| compound | space group | system | method | result |
|---|---|---|---|---|
| Na3VO4 (sodium orthovanadate) | I-42m | biaxially strained by +1.6% in the (001) plane | DFT (PBEsol) | calculated VBM–CBM gap 3.82 eV |
| GeSb2Se4 | - | freestanding sheet | DFT (PBE) | avg. NN distance rNN 2.791 Å; thickness d from the bottommost to the topmost atom 10.57 Å; lattice constant a 4.017 Å; d_avg (Se site to first-shell neighbours) 2.924 Å |